DFT results

## Fe9Mo3Co2 (Amm2)
MACE-MPA-0 (machine-learned potential) results
formation energy referenced to the I4/mmm phases of Fe6Co and Mo6Co: 80.27 meV/atom

## FeMo5Co (Amm2)
DFT (PBEsol) results
remark: doubtful: the cell and its end members may not have kept one structure
formation energy referenced to the I4/mmm phases of Fe6Co and Mo6Co: 96.16 meV/atom